When the (100) surface plane of Pd4S in P-421c (5.2 Å film) is calculated with DFT-PBE, the work function is 5.07 eV.
We ran DFT-PBEsol on Al2CuPt in P4/mmm and found that its density of states within about 0.4 eV of the Fermi level is 0.252 states/eV per atom, its shear modulus (Hill average) is 49.85 GPa, its Young's modulus (Hill average) is 136.1 GPa, its elastic constant C11 is 258.9 GPa, its elastic constant C12 is 86.17 GPa and its elastic constant C13 is 159.6 GPa.
We ran DFT-PBEsol on the (100) surface of ZrTiSi2 in Pmn21 (5.6 Å film) and found that its mean distance to the nearest neighbour is 2.487 Å, its distance between the film's outermost nuclei is 3.886 Å and its shortest distance between two atoms is 2.384 Å.
We ran PBE+D3(BJ) on GeP in C2/m and found that its energy of formation is -0.02 eV per atom. Measurements on it find a formation enthalpy of -21 kJ/mol (298.15 K).
When NbTaLuLaO8 in P2 is calculated with DFT-PBEsol, the calculated band gap is 3.50 eV.
When the (0001) surface of hcp Cu in P63/mmc (6.2 Å film) is calculated with DFT-PBEsol, the surface energy is 1.65 J/m². Experiment gives Cu (Fm-3m) a mean surface energy of 1.725 J/m² (crystal-vapor).
We ran DFT-PBE on the (001) surface of InAs in Pa-3 (3.7 Å film) and found that its calculated smallest direct gap is 1.870 eV. In the lab, bulk InAs (F-43m) shows a band gap of 0.35 eV (300 K).
We ran DFT (LDA) on GaIn3Te4 in I-42m (remark: doubtful: it includes the strain energy of another functional's geometry) and found that its energy of formation is -0.24 eV per atom.
We ran DFT-PBE on a neutral Ta-on-Nb antisite in NbTa2C3 in P-3m1 (24-atom cell) and found that its density of states within about 0.4 eV of the Fermi level is 0.315 states/eV per atom.
When Ti2W2S5Te3 in Cm is calculated with DFT (LDA) (remark: doubtful: it includes the strain energy of another functional's geometry), the energy of formation is -0.81 eV per atom.
We ran MACE-MPA-0+D3(BJ) (machine-learned potential) on a sheet of Ga2SeS in R3m (1 layer) and found that its energy of formation is -0.59 eV per atom.
When Hf2ZrTiO8 in P2 is calculated with DFT-PBE, the volume is 13.6 Å³ per atom.